First-principles data

r²SCAN run on silver niobium fluoride (AgNbF6) (space group Fm-3m) finished: modulus of elasticity in shear = 5.2 GPa, modulus of elasticity = 14.6 GPa
r²SCAN run on Ta24Os5Au3 intermetallic (space group C222) finished: total magnetic moment per atom = 0.00 μB per atom
r²SCAN run on cubic Cu2Te finished: density = 7.39 g/cm3, cohesive energy of the solid = 3.26 eV atom⁻¹; vs experiment: Cu2Te (phase not stated): density 7.27 g/cm³, cohesive energy 3.18 eV per atom (heats of formation)
r²SCAN run on Ni3Pd5Ag intermetallic (space group I4mm) finished: density = 10.87 g/cm3, decomposition energy ΔEd (compound minus competing phases) = 29 meV per atom, cohesive energy of the solid = 4.15 eV atom⁻¹, density of states at the Fermi level = 0.94 per eV per atom
HSE run on SrLa2Re4O12 (space group Pm) finished: V/N = 12.9 Å3/atom
r²SCAN run on scandium germanide (Sc5Ge2) (space group C2/c) (remark: the magnetic order is undecided) finished: total magnetic moment per atom = 0.00 μB per atom
r²SCAN run on Na2TeO3 (space group P2_1/c), (100) surface finished: ionization potential (IP) = 4.95 eV
r²SCAN run on zinc zirconium oxide (Zn3ZrO5) (space group P6_3/mmc) finished: V/N = 11.6 Å3/atom